HSE06 on r2SCAN geometries predicts that a Zn atom (with a share of the trapped electrons; neighbours O at 2.00, 2.11 and 2.12 Å; nearest metal Zn at 2.53 Å; 1.54 Å from the defect) at an O vacancy holding one H (charge -1; as H on metal; the missing O was bonded to 3 In and 1 Zn; nearest metals Zn at 1.5 Å, Zn at 1.7 Å, Zn at 1.8 Å, Zn at 2.4 Å and Zn at 3.2 Å) in amorphous InGaZnO4 (remark: such values missed their lab check; a learned potential made the glass; metals trap two of the electrons, and in HSE06 such forms are almost never as stable as charge +1; includes a lasting rearrangement of the glass) has a ⁶⁷Zn NMR quadrupolar coupling parameter C_Q of -14.8 MHz and a η (EFG) of 0.51.
r²SCAN gives a Zn atom (bonded to 5 O; 3.52 Å from the defect) at interstitial H (charge -1; as H on metal; nearest metals Ga at 1.5 Å, Ga at 2.3 Å, Zn at 2.5 Å, Zn at 3.0 Å and Ga at 3.1 Å) in amorphous In-Ga-Zn oxide (In:Ga:Zn = 1:1:4) (remark: such values missed their lab check; a learned potential made the glass; usually not the lowest form at this charge) a ⁶⁷Zn NMR quadrupolar coupling parameter C_Q of 26.6 MHz and a η (EFG) of 0.89.